Calculated properties

- ⅔ Cl + ⅓ H on Si(111) at −3% strain: our DFT code (LDA) grafting energy -0.472 eV per site
- ⅔ H + ⅓ NH2 on the Si face of 3C-SiC(111): our DFT code (LDA) grafting energy -0.158 eV per site, electron affinity 3.62 eV
- ⅔ OH + ⅓ H on the Si face of 3C-SiC(111) at −3% strain: our DFT code (LDA) grafting energy -0.720 eV per site
- ⅓ As + ⅓ F + ⅓ I on Ge(111) at +3% strain: VASP (PBE) grafting energy -0.365 eV per site
- Si(111) with mixed Br/Cl/NC termination (1/3 ML each) under +3% strain: our DFT code (LDA) grafting energy -0.602 eV per site, ionisation potential 6.57 eV, electron affinity 6.29 eV
- C-face 3C-SiC(111) terminated with 2/3 ML NC and 1/3 ML P: VASP (PBE) grafting energy 0.773 eV per site, ionisation potential 9.76 eV, electron affinity 8.41 eV
- diamond (111) with mixed Cl/F/H termination (1/3 ML each) under −2% strain: PBEsol grafting energy 0.919 eV per site
- ⅔ H + ⅓ OLi on the Si face of 3C-SiC(111) at −0.5% strain: PBEsol grafting energy -0.597 eV per site